DFT results

crystal; functional; remark; E_th (thermochemical, 0 K) [eV]
Cl-loss channel forming WCl(OH)⁻ in DEA to gaseous WCl2(OH); B2GP-PLYP-D3(BJ)//ωB97X-D3(BJ); not checked against measurements; 3.10